When an In atom (neighbours O at 2.02, 2.03, 2.14, 2.26 and 2.61 Å; nearest metal Ga at 3.16 Å; 4.32 Å from the defect) at an O vacancy (charge +1; the missing O was bonded to 3 Ga; nearest metals Ga at 1.8 Å, Ga at 2.0 Å, Ga at 2.4 Å, Ga at 2.8 Å and Zn at 3.4 Å) in InGaZnO4 quenched into the amorphous state at 3 K ps⁻¹ is calculated with LAK on r2SCAN geometries (remark: a learned potential made the glass; this form is never the stable one in HSE06), the s-orbital spin population in the atom's PAW sphere is -0.001 electrons, the spin-up minus spin-down p occupancy of the atom's PAW sphere is -0.001 electrons and the l = 2 spin population in the atom's PAW augmentation sphere is 0.000 electrons.